DFT results

Task: estimate the RPBE result for a regular Si-Si bond near the interface of SiO2 on relaxed Si0.25Ge0.75(001) (0.7 Å into the Si0.25Ge0.75 from interface 2, total charge 0, reaction: Si-Si + HF → Si-F + H-Si) (remark: one path at one site in one model; an end point may not be fully relaxed; not checked against measurements).
Answer: forward reaction barrier 1.62 eV, E_TS − E_FS 1.52 eV and energy of the final state relative to the initial state 0.10 eV

Task: estimate the DFT (r2SCAN) result for a Si dangling bond with three Si back-bonds in the near-interface region of Si(001) covered by HfO₂ (0.7 Å into the Si from interface 2, the lower (001) face of Si against HfO2, total charge 0, reaction: Si-H + NH3 → Si-NH2 + H2) (remark: one path at one site in one model; an end point may not be fully relaxed; more than one step, with one saddle converged; not checked against measurements).
Answer: forward reaction barrier 1.14 eV